Calculated properties

- CaSi2Zn2 in No. 139, (001) surface, a half-occupied layer of Ca termination above Si: r2SCAN azimuthally averaged tensile surface stress 3.0 N/m
- B4Rh5Sr2 in No. 69, (001) surface, Sr termination above 2 B: r2SCAN work function 1.3 eV
- Ga4As3P in P-43m, V on Ga's site: r2SCAN with HSE06 band edges (-1/0) thermodynamic transition level above the valence band edge 1.27 eV, (-1/0) thermodynamic transition level below the conduction band edge 0.40 eV
- wurtzite AlN in P63mc, Ge on Al's site next to Ge on Al's site: HSE06 association energy (p-type limit, EF = Ev, positive means attraction) -0.57 eV, association energy (EF = Ev + Eg/2, positive means attraction) -0.57 eV, association energy (neutral pair from neutral constituents, positive means attraction) 1.65 eV
- tetragonal OSn, pair made of Sn-site In and a Sn-site vacancy: r2SCAN association energy ((In_Sn-V_Sn)′′′ from In_Sn′ + V_Sn′′, positive means attraction) -0.29 eV
- Al2O7Si2 in No. 12, Al-on-Si antisite defect, in the growth that favours it most: r2SCAN with HSE06 band edges (remark: The perfect crystal gains by a distortion that a defect or a carrier set off in another calculation, so it is probably unstable at 0 K, and these numbers are for the undistorted form) formation energy at the VBM for charge state +2 -0.98 eV, formation energy at the VBM for charge state 0 1.51 eV, formation energy at the VBM for charge state -1 3.49 eV
- LiCl·H2O in No. 63, O-site N: HSE06 (+1/+3) thermodynamic transition level above the valence band edge 0.35 eV, (+1/+3) thermodynamic transition level below the conduction band edge 6.59 eV, (0/+1) thermodynamic transition level above the valence band edge 2.46 eV, (0/+1) thermodynamic transition level below the conduction band edge 4.48 eV, (-1/0) thermodynamic transition level above the valence band edge 3.23 eV, (-1/0) thermodynamic transition level below the conduction band edge 3.71 eV
- AuNSr2 in No. 63, isolated Al impurity: r2SCAN (remark: it replaces Sr; with a chemical potential of -0.72 eV for the replaced atom) enthalpy of solution from the pure element -2.06 eV
- zinc-blende GeSi in No. 216, pair made of Si-site B and Ge-site P, an ordered alloy: r2SCAN (remark: B_Si–P_Ge(0) can rearrange into a lower defect; B_Si(-1) can rearrange into a lower defect) association energy ((B_Si-P_Ge)^× from B_Si′ + P_Ge^•, positive means attraction) 0.32 eV
- cubic Heusler GaMnNi2, (111) surface, Ni termination above Ga: r2SCAN work function 4.3 eV
- Mg2HgTe3 in Cc, Ni on Mg's site, site 4a at 0 0.08 0, in the growth that favours it most: r2SCAN+rVV10 with HSE06 band edges formation energy at the VBM for charge state +2 0.84 eV, formation energy at the VBM for charge state +1 0.57 eV, formation energy at the VBM for charge state 0 0.82 eV, formation energy at the VBM for charge state -1 2.21 eV, formation energy at the VBM for charge state -2 4.44 eV
- GaTeS (36.4% S) in No. 194, chemically disordered alloy: r2SCAN+rVV10 average first-neighbour Ga–Te interatomic distance 2.65 Å, average first-neighbour Ga–S interatomic distance 2.37 Å